DFT results

Task: estimate the HSE06-D3(BJ)//r²SCAN+rVV10 with a CCSD(T) cluster correction result for the etch step (*O)(*Si)(*SiH)SiF + HF(g) + H2O(g) → (*Si)(*SiH)SiF2···*OH + H2O(g) (HF adding across the Si-O back bond, with H2O as the proton's relay; O inserted in one of its back bonds) on (2×1) Si(100) with one hydrogen atom chemisorbed on each atom of the surface dimers (cell area 1.18 nm²) (remark: not checked against measurements; a better way to the gas may need less).
Answer: desorption energy E_des of the volatile product 0.69 eV